Calculated properties

r2SCAN+rVV10 predicts that antipolar Pbca-Hf0.5Zr0.5O2 with 6.25% of the host cations replaced by germanium (clamped to the polar phase's (111) plane at -1% biaxial strain, in its own lowest orientation, one quasi-random Hf15Zr15Ge2O64 cell) has an average QTAIM atomic charge of Ge of 2.50 e, an average QTAIM atomic charge of Hf of 2.73 e, an average QTAIM atomic charge of Zr of 2.69 e and an average QTAIM atomic charge of O of -1.35 e. harmonic transition-state theory on optB88-vdW//rev-vdW-DF2 predicts that the reaction Hf(NH2)Cl3* → HfCl3* + NH2* on Hf/N-terminated HfN(100) (remark: the same calculation in rev-vdW-DF2 missed its lab check on barriers; the program warned about an electronic state) has a log10 of the forward rate constant in s⁻¹ at 200 °C of -3.0, a log10 of the forward rate constant in s⁻¹ at 300 °C of -0.2, a log10 of the forward rate constant in s⁻¹ at 400 °C of 1.8 and a base-10 logarithm of the per-site reverse rate constant in s⁻¹ at 300 °C and unit coverages of 11.5. GGA-PBEsol gives CdTe [F-43m] (in tension along [111], other stresses relaxed) (remark: not checked against measurements) an engineering strain corresponding to the ideal tensile strength of 16.5 %. PBEsol (partly with r2SCAN force constants) + T-matrix gives an Au substitutional on Si in 4H-silicon carbide (4H polytype, hexagonal (h) Si site, neutral, 3 unpaired electrons) (remark: not checked against measurements; leaves out scattering by the defect's spin or reorientation; from a small supercell, whose images affect the defect strongly) a frequency of resonant phonon scattering of 2.8 THz.